Simulation summary

Mn-Al-Pb compound MnAl2Pb (P6_3/mmc) by r²SCAN-L => density of states within about 0.2 eV of the Fermi level 0.794 states/eV per atom, spin polarisation near the Fermi level -52.41 %